Simulation summary

With rev-vdW-DF2, we obtain for the band of the antisymmetric Ge-H stretch of GeH3 bonded to Si (2 modes per cell) at the reacting site after the step GeH4(g) → GeH3* + H* (at two neighbouring top atoms (bare Si and bare Si)) on H-terminated Si(111) (apart from the reaction site) (1.2 nm² surface cell) (remark: the product may have lower forms) a harmonic wavenumber (intensity-weighted mean) of 2063 cm-1.